Calculated properties

hydroxylated α-Al₂O₃(0001) slab carrying 15.3 bridging OH groups per square nanometre, reaction O-H* + O-Mg(OH)* → (O)2Mg* + H2O (condensation; following O-H* + MgCp2 → O-Mg(C5H5)* + CpH and then O-Mg(C5H5)* + H2O → O-Mg(OH)* + CpH; the grafted Mg is bonded to one O and two OH of the surface), 1.37 nm² supercell; r2SCAN+rVV10; saddle-point distance R(H···O) of the bond formed in the reaction: 1.14 Å; TS bond length of the scissile O-H bond: 1.33 Å; TS bond length of the scissile Mg-O bond: 2.02 Å; lower limit on νi of the TS imaginary mode: 377 cm⁻¹